Formula	Symmetry	Case	Theory	Theoretical bandgap [eV]	observed
ZrSe2	-	2D sheet, using the VSe2 cell parameters	r²SCAN	0.00	-
Cd7Sn	P4/mmm	+4.5% shear strain between [001] and [100]	GGA-PBEsol	0.00	-
InGa3O6	Cm	-0.8% biaxial strain in the (100) plane	HSE06@PBE	3.21	(In0.25Ga0.75)2O3 (alloy): band gap = 4.55 eV (film)
In2Al8P5Sb5	Cm	+1.5% [010] uniaxial strain	HSE06@PBE	1.19	-
alpha-GeS	-	-	GW (G0W0@PBE)	1.47	band gap = 1.6 eV
Na3As	P63/mmc	-	GW (G0W0@PBE)	0.66	-
InCuSc2O4	P-6m2	-	HSEsol	0.00	-
ordered ZrS1.5Se0.5	R3m	using the Mo2S3Se cell parameters	PBE+D3(BJ)	0.00	-